wurtzite Ga$_{0.75}$Sc$_{0.25}$N with 50% Al on the cation sublattice, zero stress, one Al$_{24}$Sc$_{12}$Ga$_{12}$N$_{48}$ special quasirandom structure (SQS) by r2SCAN+rVV10 (remark: not checked against measurements) -> static permittivity perpendicular to c (at fixed strain) 9.49, static permittivity along c (at fixed strain) 12.22
amorphous oxide of In and Ga in the atomic ratio 1:5, Ga atom (bonded to 5 O; 3.33 Å from the defect) at interstitial H (charge +1; as a hydroxyl; nearest metals Ga at 2.4 Å, Ga at 2.5 Å, In at 2.7 Å, Ga at 2.8 Å and Ga at 3.0 Å) by r2SCAN meta-GGA (remark: such values missed their lab check; a learned potential made the glass) -> quadrupole coupling C_Q of ⁷¹Ga 13.1 MHz, field-gradient asymmetry η 0.88
a free-standing (101) film of 4 cation layers cut from polar orthorhombic (Pca21) HfO2, polar axis c, with 1 × (OH⁻ added on the positive face and H⁺ added on the negative face) per 36 Å² cell by r2SCAN+rVV10 (remark: not checked against measurements) -> change from the bulk in the spacing between cation layers 1 and 2 (counted from the polarization's positive face) -12.0 %, change from the bulk in the spacing between cation layers 2 and 3 (counted from the polarization's positive face) 7.3 %, change from the bulk in the spacing between cation layers 3 and 4 (counted from the polarization's positive face) -12.7 %
amorphous SiO$_2$ surface at a coverage of 4.1 OH per nm², N atom (in a molecule with no bond to the surface; bonded to 2 C and Si) of intact adsorbed SiH2(NEt2)2, adsorbed at an areal density of 0.69/nm² by r2SCAN ΔSCF on r2SCAN+rVV10 geometries (remark: its lab check passed, but had no case like this; one small patch, and a learned potential made the glass; the surface is metastable, as it has a lower form) -> core-level N 1s binding energy (from the vacuum level of the adsorbate-free surface, calibrated to one measured line) 403.51 eV
gas-phase dissociative electron attachment e⁻ + AcOMe → CH3OC(O)CH2⁻ + H, parent molecule: methyl acetate by PBE0-D3(BJ)//ωB97X-D3(BJ) (remark: not checked against measurements) -> thermochemical threshold energy at 0 K 2.50 eV
gas-phase DEA reaction AlClBr + e⁻ → AlBr⁻ + Cl by ωB97M-V//ωB97X-D3(BJ) (remark: not checked against measurements) -> thermochemical threshold energy at 0 K 2.74 eV
scission of surface-bound Ru(C$_2$H$_5$)Cl(CO)$_3$ into surface-bound RuCl(CO)$_3$ and C$_2$H$_5$ on Ru(0001) by harmonic transition-state theory on r2SCAN+rVV10//rev-vdW-DF2 (remark: the same calculation in rev-vdW-DF2 missed its lab check on barriers; a ligand is bound by another atom than usual; only an estimate, as no saddle converged) -> log10 of the forward rate constant in s⁻¹ (200 °C) 0.6, log10 of the forward rate constant in s⁻¹ (300 °C) 2.9, log10 of the forward rate constant in s⁻¹ (400 °C) 4.5
monoclinic Li$_2$Ta$_3$N$_5$ (C2/m), crystal structure from r²SCAN, cell edges b, c, a in order of increasing length by r2SCAN meta-GGA -> product ρλ of resistivity and mean free path (constant mean free path, from the conductivity's mean over directions) 22.4 ×10⁻¹⁶ Ω m²
Al/Co-terminated CoAl(110) with one Co atom 4.1 Å below the surface replaced by Cu by BEEF-vdW on rescaled rev-vdW-DF2 geometries (remark: the same calculation in rev-vdW-DF2 missed its lab check on pure metals) -> substitution energy (Cu taken from solid Cu, Co returned to ferromagnetic solid Co) 1.02 eV
heavily doped InAs (F-43m) with 1.56% substitution of In by Zn ([Zn] = 2.8×10²⁰ cm⁻³), ordered doping with neutral centers, lattice parameters constrained to undoped r2SCAN+rVV10 values, excluding spin-orbit coupling by TASK on r2SCAN geometries (remark: the same calculation in HSE06 missed its lab check) -> rise of the absorption edge (undoped host with as many holes in rigid bands) 0.245 eV, optical effective mass (undoped host with as many holes in rigid bands) 0.451 m_e, unscreened plasma energy (undoped host with as many holes in rigid bands) 0.922 eV
amorphous In-Ga-Zn oxide (In:Ga:Zn = 4:2:3), O atom (bonded to 1 In and 2 Zn; to 1 In and 3 Zn without the defect; 2.95 Å from the defect) at an O vacancy holding two H (charge +2; as one H on metal and a hydroxyl; the missing O was bonded to 3 In and 1 Zn; nearest metals In at 2.0 Å, Zn at 2.1 Å, In at 2.3 Å, In at 2.7 Å and Ga at 3.1 Å) by r2SCAN meta-GGA (remark: such values missed their lab check; a learned potential made the glass) -> quadrupole coupling C_Q of ¹⁷O 4.00 MHz, field-gradient asymmetry η 0.65
aluminum-doped HfO$_2$, monoclinic P21/c polymorph, 6.25% cation-site substitution, 1.56% of O sites vacant as compensation, in-plane cell vectors of the polar phase's (001) plane scaled by -3% biaxial strain, own orientation of lowest energy, one special quasi-random Hf$_{30}$Al$_2$O$_{63}$ cell by r2SCAN+rVV10 -> effective coordination number of Al 5.3, mean bond length of Al 1.912 Å, effective coordination number of Hf 6.5, mean bond length of Hf 2.094 Å, effective coordination number of O 3.3, mean bond length of O 2.082 Å
Σ3(22$\bar{1}$)/(001)[1$\bar{1}$0] asymmetric tilt GB in diamond cubic Ge by r2SCAN meta-GGA -> radius of the largest interstitial hole, to the nearest nucleus 3.07 Å
orthorhombic SrSn (Cmcm), geometry optimized at the r²SCAN level, axis convention c < a < b by DFT (PBEsol) -> mean Fermi velocity 5.07 ×10⁵ m/s
SiO$_2$ film on the Si(110) substrate, Si atom (bonded to 3 O at 1.62 to 1.64 Å and 1 Si at 2.41 Å; 1.2 Å from the defect's centre; 4.0 Å into the amorphous SiO2 from the interface) at an O vacancy (charge 0; 3.4 Å into the amorphous SiO2 from the interface) in a stack by PBEsol ΔSCF on HSE06 geometries (remark: atoms' shifts narrowly missed their lab check; one small model of the interface; the frozen core made Si's shifts 12% too large in test molecules) -> core-level Si 2p binding-energy shift (relative to the same atom without the defect) -0.59 eV, initial-state part of the Si 2p shift (relative to the same atom without the defect) -0.11 eV, final-state (screening) part of the Si 2p shift (relative to the same atom without the defect) -0.48 eV
hexagonal aluminum nitride (P6$_3$mc), WZ, [2$\bar{1}$$\bar{1}$3] tension, other σ$_{ij}$ = 0 by r2SCAN meta-GGA -> lowest phonon frequency (over a small supercell's wavevectors without the translations, negative if imaginary, at 22.5% tensile strain) 2.46 THz
gas-phase electron-impact dissociative ionization SiI$_2$ + e⁻ → I⁺ + SiI + 2e⁻ by CCSD(T)//ωB97X-D3(BJ) (remark: not checked against measurements) -> thermochemical threshold energy at 0 K 13.00 eV
c-Ge (Fd-3m) at a substitutional B doping level of 2.0×10²⁰ cm⁻³ (atomic fraction 0.463%), neutral dopants in a periodic supercell, lattice constants fixed at the undoped r2SCAN values, -43m site symmetry by r2SCAN meta-GGA (remark: not checked against measurements) -> mean nearest-neighbor distance of B 2.154 Å, displacement of B from the lattice site 0.00 Å, mean nearest-neighbor distance of the replaced atom in the undoped host 2.458 Å
gas-phase dissociation NbCl4(NHMe) → NbCl3(NHMe) + Cl by ωB97M-V//ωB97X-D3(BJ) (remark: not checked against measurements) -> bond dissociation energy at 0 K 2.92 eV
gas-phase dissociative electron attachment e⁻ + HfMeF2 → HfMeF + F⁻ by ωB97M-V//ωB97X-D3(BJ) (remark: not checked against measurements; the spin-orbit correction may lower a closed shell slightly too much) -> thermochemical threshold energy at 0 K 3.41 eV
GaN(0001) with a mixed termination of 75% Ga–OH and 25% Ga–H$_2$O, after Cl replaces 5.7 × 10¹⁴ OH per cm², removal of one surface atom as GaCl3(g), surface area of 1.05 nm² per cell by HSE06//r2SCAN+rVV10 (remark: not checked against measurements; a rebuilt layer, which a real surface needn't reach; an upper bound; the polar slab has an unscreened field; the starting surface has a lower form) -> removal energy (at the easiest site found, with any ligands taken from the surface) 3.88 eV
cleavage of the Si–O bond by NH$_3$ in water for the Si(OH)$_3$-OSiH$_3$ cluster model of SiO$_2$, 3 additional explicit water molecules, 1 M etchant, associative mechanism by DLPNO-CCSD(T)/CBS//B3LYP-D4 plus ωB97M-V/SMD solvation (remark: this method missed its lab check; the change with temperature is unreliable) -> log10 of the Eyring rate per bond in s⁻¹ (80 °C, 1 mol/L of etchant) -7.5
one Na atom on defect-free freestanding single-layer 1T-TiS$_2$ by HSE06+rVV10 on r2SCAN+rVV10 geometries (remark: not checked against measurements) -> barrier to pass through the sheet from where it lands 4.33 eV
CuAu-type In$_{0.5}$Ga$_{0.5}$As, H interstitial paired with a Ga-site vacancy, ordered phase of the alloy, minimum-energy defect configuration at each q by DD-r2SCAN (remark: not checked against measurements) -> transition level above valence band (0/-1) 0.09 eV, pressure coefficient of the transition level's height above the valence band (0/-1) 1 meV/GPa, pressure coefficient of the transition level's depth below the conduction band (0/-1) 99 meV/GPa
the gas-phase dissociative electron attachment e⁻ + Nb(NMe2)4 → Nb(NMe2)3 + NMe2⁻ by r2SCAN-D4//ωB97X-D3(BJ) (remark: not checked against measurements) -> thermochemical threshold energy at 0 K 2.93 eV
β-gallium(III) oxide, P-on-O substitution, 3-fold O site (bonded to 2 tetrahedral Ga), q = +1, off-site P, without phonon–carrier scattering, defect density 1e20 cm⁻³ by PBEsol (partly with r2SCAN force constants) + T-matrix and Boltzmann transport (remark: the same calculation in r2SCAN missed its lab check on dopants that give free carriers; the defect's scattering is probably a little low; the longest shear waves are probably too slow) -> mean phonon-defect scattering rate from the force-constant change alone (1 THz) 0.41 ns⁻¹
the W2N (fcc metal with ordered N in half of its octahedral holes)(001) / bcc W(110) junction, listed from the bottom up, matched at 3:8 surface cells, strained by up to 2.3%, each crystal's close-packed rows turned from the last one's by 8° by r2SCAN meta-GGA (remark: this method missed its lab check; an idealized interface; it has moments that may be an artifact; a lower structure may exist) -> work of adhesion (between the lower W2N and the upper W) 5.05 J/m²
polar orthorhombic (Pca21) Hf$_{0.5}$Zr$_{0.5}$O$_2$ with Y on 6.25% of the cation sites and compensating vacancies on 1.56% of the O sites, in-plane cell vectors of the polar phase's (001) plane scaled by -3% biaxial strain, own orientation of lowest energy, one special quasi-random Hf$_{15}$Zr$_{15}$Y$_2$O$_{63}$ cell by DFT-LDA (remark: not checked against measurements) -> energy relative to the polar Pca21 film -62.3 meV per formula unit
cyclo[CH$_2$CH$_2$CH$_2$CH$_2$CH]* → cyclo[CH$_2$CH$_2$CH$_2$CHCH]* + H* on Co/Si-terminated CoSi$_2$(110) by harmonic transition-state theory on r2SCAN+rVV10//rev-vdW-DF2 (remark: the same calculation in rev-vdW-DF2 missed its lab check on barriers) -> log10 of the forward rate constant in s⁻¹ (200 °C) 8.2, log10 of the forward rate constant in s⁻¹ (300 °C) 9.1, log10 of the forward rate constant in s⁻¹ (400 °C) 9.7, log10 of the backward rate constant in s⁻¹ (300 °C, per site at unit coverages) 6.6
aqueous [Mn(NH$_3$)$_4$(H$_2$O)$_2$]²⁺ ion, octahedrally coordinated, sextet spin state by B3LYP-D4/C-PCM with no outer waters -> shortest bond length from Mn to ammonia 2.257 Å, longest bond length from Mn to ammonia 2.262 Å, shortest bond length from Mn to water 2.321 Å, longest bond length from Mn to water 2.326 Å
gas-phase dissociation triazole → C2H2N3 (SMILES C1=NC=N[N]1) + H, parent molecule: 1,2,4-triazole by PBE0-D3(BJ)//ωB97X-D3(BJ) (remark: not checked against measurements) -> bond dissociation energy at 0 K 4.61 eV
atomic Si adsorbed on the Lu-terminated (010) facet of LuSi (structure type CrB), lowest-energy termination, no surface reconstruction by RPBE + transition-state theory with r2SCAN vibrations (remark: the same calculation in r2SCAN missed its lab check on pure metals' adatoms; this ideal face wouldn't be stable in equilibrium) -> log10 of the defect's own diffusion coefficient in cm²/s at 300 °C (across [001]) -18.4